Simulation summary

1. Mn4SbAs3 (space group P-6m2): GGA-PBE (remark: doubtful: the cell and its end members may not have kept one structure) energy of mixing from MnSb and MnAs in the P63/mmc structure 25.11 meV/atom
2. Mn2SbAs (space group P-6m2): PW91 (remark: doubtful: it includes the strain energy of another functional's geometry) energy of mixing from MnSb and MnAs in the P63/mmc structure 32.89 meV/atom